TaNbMoP3 [Amm2], (010) surface, 6.5 Å film by GGA-PBEsol (remark: doubtful: the cells may differ in a second way, such as a distortion that only some of them made, so their differences needn't come from the stated change) -> surface energy per unit area 2.5 J/m2
La2PtSi2 [No. 12], (010) surface plane, 8.6 Å thick film by r²SCAN (remark: doubtful: it includes the strain energy of another functional's geometry) -> surface energy per unit area 1.3 J/m2